Ru2IrNi (Pmm2), +1.5% uniaxial strain along [100] by PBEsol -> density of electronic states g(E) within roughly 0.2 eV on either side of the Fermi level 1.158 states/eV per atom, average electron speed at the Fermi level 3.154 10⁵ m/s, total energy per atom referenced to zero strain 3.459 meV atom⁻¹, uniaxial normal stress (compression negative) 5.742 GPa
wurtzite ZnSe (P63mc), +2% biaxial strain in the (0001) plane by PBE -> calculated energy gap 1.09 eV [observed: unstrained ZnSe (wurtzite, P63mc): band gap = 2.8 eV (300 K, direct)]
In₂AlGaSe₆ (Cm) by HSE06@PBE -> calculated smallest valence-to-conduction band gap at the same k-point 1.355 eV
SnMoSe4 (P3m1) by vdW-DF -> atomic volume 27.0 Å3/atom
wurtzite GaN (P6₃mc), (0001) plane strained biaxially by +1% by GW (G₀W₀@PBE) -> calculated smallest valence-to-conduction band gap at the same k-point 2.661 eV [observed: unstrained GaN (wurtzite, P63mc): band gap = 3.4 eV (at Γ)]
PbSnS₃ (R3m) by LDA (remark: doubtful: it includes the strain energy of another functional's geometry) -> formation energy -0.44 eV atom⁻¹
rutile HfO₂, (001) plane strained biaxially by +2.4% by PBE -> out-of-plane strain ε⊥ for the (001) orientation -1.346 %
FeCoSb₂O₈ (Imm2) by PBE+U -> magnetic moment 0.08 μB/atom
CoAuCu (P3m1) by EAM (force field) -> atomic volume 13.6 Å3/atom
PtNiSi (P63/mmc) by PET-OMat-S (machine-learned potential) -> compression modulus 201 GPa
Ga₂BP₃ (Imm2) by PBE0@PBE -> calculated energy gap 2.21 eV
w-AlN by B3PW91 -> calculated smallest valence-to-conduction band gap at the same k-point 6.055 eV [observed: band gap = 6.2 eV (2H, direct)]
MnS (P63/mmc) by LDA (remark: not the ground state) -> theoretical density 6.034 g/cm³, average distance from each atom to its closest neighbor 2.292 angstrom, lattice parameter a 3.143 angstrom, c 5.597 angstrom, average of the 6 shortest interatomic distances from the S site 2.292 angstrom [observed: MnS (cubic, Fm-3m): density = 3.99 g/cm³ (theoretical density)]
W₂Hf₃C₅ (I4̄m2) by SCAN (remark: doubtful: the average over energy may be far from the value at the Fermi level itself, and can even change the other way) -> density of electronic states g(E) within roughly 0.2 eV on either side of the Fermi level 0.303 states/eV per atom
ordered Hf₀.₇₅Zr₀.₂₅Se₂ (P4̄m2) by SevenNet-0 (machine-learned potential) -> Voigt–Reuss–Hill shear modulus 17.34 GPa, E_VRH 49.09 GPa, C11 122.7 GPa, C12 109.3 GPa, C13 68.33 GPa, C33 136.7 GPa
Rb₂SeCl₃I₃ (R3m), at 2 GPa by SevenNet-0 (machine-learned potential) -> atomic volume 32.5 Å3/atom
Sc₂PdO₃S (P6̄m2) by LDA+U -> calculated energy gap 0.00 eV
Mg₆CdZnO₈ (P2/m), (010) plane strained biaxially by +1% by r2SCAN -> atomic volume 10.0 Å3/atom
SbP, sheet by LDA -> calculated energy gap 0.33 eV
InGaAl₂O₆ (Cm) by PBEsol -> calculated smallest valence-to-conduction band gap at the same k-point 2.766 eV
Ni₂WSn (Fm3̄m) by SevenNet-l3i5 (machine-learned potential) -> longitudinal sound velocity vl (polycrystalline) 4.588 km s⁻¹, vt (polycrystal) 1.808 km s⁻¹, Debye temperature from elastic constants 251.9 K
W₁₂TaMo (P1̄) by EAM (force field) -> atomic volume 16.0 Å3/atom
Al₆Sb₅As (Pm) by r2SCAN -> electron effective mass m* 0.19 m_0
Zr2Cd (I4/mmm) by PBE -> lowest zone-center optical phonon frequency (negative if imaginary) 94.40 cm^-1